formula  symmetry  system  method  remark  result
reaction of the F⁻ anion with the silicon nitride model compound Si(NH2)2(OH)-NHSiH3 to break the Si–N bond under aqueous conditions  -  3 added explicit waters, c(etchant) = 1 mol/L, associative path instead of the lowest path located  r2SCAN-D4/SMD//B3LYP-D4  this method missed its lab check; ωB97M-V's Si-N barriers are far below those from measured etch rates  Gibbs free energy of activation ΔG‡ at 25 °C for the greatest climb from the reactants or any previously reached minimum 61.1 kJ mol⁻¹
elementary step N(CH3)2* → CH3NCH2* + H* at the N/Ti-terminated (100) surface of TiN  -  -  harmonic transition-state theory on optB88-vdW//rev-vdW-DF2  the same calculation in rev-vdW-DF2 missed its lab check on barriers; the saddle has no imaginary mode on a rigid slab  log10 of the rate constant of the forward reaction in s⁻¹ at 200 °C 3.1; log10 of the rate constant of the forward reaction in s⁻¹ at 300 °C 4.7; log10 of the rate constant of the forward reaction in s⁻¹ at 400 °C 5.8; log10 of the reverse reaction rate per site in s⁻¹ at unit coverages and 300 °C 12.4
amorphous indium gallium oxide with an atomic In:Ga ratio of 3:1  -  O atom (bonded to 3 In; 3.70 Å from the defect) at an O vacancy (charge +2; the missing O was bonded to 3 In and 1 Ga; nearest metals In at 2.4 Å, In at 2.4 Å, In at 2.7 Å, Ga at 3.0 Å and Ga at 3.5 Å)  LAK on r2SCAN geometries  such values missed their lab check; a learned potential made the glass; includes a lasting rearrangement of the glass  C_Q (e²qQ/h) of ¹⁷O 3.82 MHz
SnCl4 adsorbed on bare Mo(110)  -  coverage 0.89 per nm², reacted: split into Sn (on Mo) and 4 × Cl (on Mo), 4 Sn-Cl bonds opened  r2SCAN+rVV10  -  summed Bader charge over the original adsorbate atoms -2.58 e; work function change upon adsorption -0.14 eV
tetragonal ZrO2  -  magnesium at the zirconium position  r2SCAN with HSE06 band edges  the host's gap may be too narrow; the carriers probably lie mostly on the host's atoms  (2+/0) charge transition level above the VBM 0.84 eV; (2+/0) charge transition level below the CBM 4.87 eV; (0/2−) charge transition level above the VBM 1.55 eV; (0/2−) charge transition level below the CBM 4.16 eV
gaseous XeF4  -  name: xenon tetrafluoride  r2SCAN-D4//ωB97X-D3(BJ)  not checked against measurements  vertical IP 12.35 eV; adiabatic ionisation energy 12.20 eV; electron affinity (vertical) 1.33 eV; electron affinity (adiabatic) 3.37 eV; negative-ion vertical detachment energy 4.57 eV
CuAl2  I4/mcm, No. 140  tin at the copper position, chemical-potential range limited by precipitation of the pure elements or by vacancies forming spontaneously, without other compounds as competing phases  r²SCAN  not checked against measurements  dissolution energy of Sn from bulk Sn (Cu-rich) 2.24 eV; dissolution energy of Sn from bulk Sn (Al-rich) 1.76 eV
a free-standing (001) film of 8 cation layers cut from polar orthorhombic (Pca21) Hf0.5Zr0.5O2  -  polar axis c, Hf and Zr in alternate planes, with 2 H2O taken up on each face and 1 × (H⁺ taken off on the positive face and H⁺ added on the negative face) per 26 Å² cell  r2SCAN+rVV10  not checked against measurements; sensitive to the arrangement of H; the k-mesh can miss a band edge  ionization potential E_vac − E_VBM at the positively polarized surface 6.01 eV; ionization energy of the negative polar surface 5.29 eV; EA of the positively polarized surface 1.67 eV; electron affinity (EA) on the face with negative polarisation charge 0.96 eV; theoretical energy gap (counting any surface states) 4.33 eV
fluorinated α-Al2O3(1-102), with 8.2 terminal F and 8.2 bridging F per nm²  -  etch step *AlF3 + HCl(g) → *AlF3-Cl + H (on 1 O) (HCl splitting its H-Cl bond), 1.22 nm² supercell  r2SCAN+rVV10  the saddle covers only a later part of the step; the surface is metastable, as it has a lower form  Al-Cl distance at the transition state (a bond that the reaction forms) 2.16 Å; scissile Cl–H bond length in the transition structure 1.49 Å; lower-bound value of the transition structure's imaginary frequency 725 cm⁻¹
C on O's site in a stack of amorphous SiO2 between Ru(0001) electrodes with 1.1 more O per nm²  -  2-fold Si-coordinated site in a-SiO2, 9.2 Å from the electrode's outermost plane at interface 1, 10.5×10¹³ cm⁻²  r²SCAN  one site in one model  charge state of the defect when the electrode sets the Fermi level 0.00 e; electrons donated by the defect to the electrode (Bader) -0.03; carbon Bader charge -1.57 e; shortest bond length of the C atom, to O 1.51 Å
reaction NbCp(CO)4* → Nb(CO)4* + (Cp)* on Si-terminated NbSi2(10-12)  -  -  rev-vdW-DF2  this method missed its lab check; the barrier may be far too high, as the path may not begin at the reactant's lowest pose  activation energy from the adsorbed reactant 1.13 eV; saddle-point energy with respect to the gaseous reactant -0.46 eV
amorphous In-Ga-Zn-O (In:Ga:Zn = 1:1:2)  -  O atom (bonded to 1 In and 2 Ga; 2.79 Å from the defect) at an O vacancy (charge 0; the missing O was bonded to 2 Ga and 1 Zn; nearest metals Ga at 1.5 Å, Ga at 1.8 Å, Ga at 3.2 Å, Zn at 3.3 Å and Zn at 3.4 Å)  r²SCAN  such values missed their lab check; a learned potential made the glass; includes a lasting rearrangement of the glass  C_Q (e²qQ/h) of ¹⁷O 6.08 MHz; quadrupolar asymmetry parameter η_Q 0.16